Calculated properties

## free-standing MoSi2N4 monolayer with an Au adatom
HSE06 results
remark: such sites, shapes and spins missed their lab check
height of the Au atom above the sheet's outer atomic plane (charge 0): 2.61 Å
Bader charge of the Au atom (charge 0): -0.07 e
net spin moment (charge -1): 0.0 μB
distance from the Au atom to its nearest neighbour, Si (charge -1): 2.30 Å
height of the Au atom above the sheet's outer atomic plane (charge -1): 2.85 Å
Bader charge of the Au atom (charge -1): -0.67 e